First-principles data

Within PBEsol on HSE06 geometries, Cd on Al's site in α-Al2O3 [R-3c] (charge 0, spin 1/2, about C1 symmetry) is found to have a net unpaired spin on all aluminum atoms combined of 0.00 electrons, a net unpaired spin on all cadmium atoms combined of 0.13 electrons and a net unpaired spin on all oxygen atoms combined of 0.87 electrons.
Within HSE, the complex formed by Al on a lattice site and Be on a lattice site in cubic diamond (carbon) (net charge +1, S = 1 spin state, roughly trigonal (C_3v)) is found to have a net unpaired spin on all aluminum atoms combined of 0.09 electrons, a net unpaired spin on all beryllium atoms combined of 0.02 electrons and a net unpaired spin on all carbon atoms combined of 1.89 electrons.
Within HSE, Al on Si's site next to Au on Si's site in diamond cubic Si [Fd-3m] (charge 0, spin 1, about C3v symmetry) (remark: the ground state is unsure) is found to have a net unpaired spin on all aluminum atoms combined of 0.02 electrons, a net unpaired spin on all gold atoms combined of 0.31 electrons and a net unpaired spin on all silicon atoms combined of 1.67 electrons.
Ir replacing Al in aluminum nitride (AlN) (net charge -2, S = 1 spin state, roughly trigonal (C_3v)) was studied in HSE, where its net unpaired spin on all aluminum atoms combined equals 0.17 electrons, its net unpaired spin on all iridium atoms combined equals 1.33 electrons and its net unpaired spin on all nitrogen atoms combined equals 0.50 electrons.
Within PBEsol on HSE06 geometries, the complex formed by Al replacing Si and Ga replacing Si in alpha-quartz silicon dioxide [P3_221] (q = -1, S = 1/2, approximately C1 symmetry) is found to have a net unpaired spin on all aluminum atoms combined of -0.01 electrons, a net unpaired spin on all gallium atoms combined of -0.01 electrons, a net unpaired spin on all oxygen atoms combined of 1.01 electrons and a net unpaired spin on all silicon atoms combined of 0.00 electrons.
The complex formed by Al replacing Si and N replacing O in hafnon (hafnium orthosilicate) (q = +3, S = 1/2, approximately C1 symmetry) was studied in r2SCAN on HSE06 geometries, where its net unpaired spin on all aluminum atoms combined equals 0.00 electrons, its net unpaired spin on all hafnium atoms combined equals 0.03 electrons, its net unpaired spin on all nitrogen atoms combined equals 0.70 electrons, its net unpaired spin on all oxygen atoms combined equals 0.27 electrons and its net unpaired spin on all silicon atoms combined equals 0.00 electrons.
The complex formed by Al replacing Ti and a H interstitial in antiferrodistortive STO (q = +1, S = 1/2, approximately C1 symmetry) was studied in DD-PBE0 on HSE06 geometries (remark: some of the distortion may be the host's own), where its net unpaired spin on all aluminum atoms combined equals -0.01 electrons, its net unpaired spin on all hydrogen atoms combined equals 0.00 electrons, its net unpaired spin on all oxygen atoms combined equals 1.05 electrons, its net unpaired spin on all strontium atoms combined equals -0.01 electrons and its net unpaired spin on all titanium atoms combined equals -0.02 electrons.
Within DD-PBE0 on HSE06 geometries, the complex formed by Al replacing Zr and W replacing Hf in ordered Hf0.5Zr0.5O2 [Pc] (polar orthorhombic, layer-by-layer Hf/Zr ordering on (001), defect charge 0, total spin 1/2, defect point group ≈ C1) is found to have a net unpaired spin on all aluminum atoms combined of 0.00 electrons, a net unpaired spin on all hafnium atoms combined of 0.02 electrons, a net unpaired spin on all oxygen atoms combined of 0.21 electrons, a net unpaired spin on all tungsten atoms combined of 0.74 electrons and a net unpaired spin on all zirconium atoms combined of 0.02 electrons.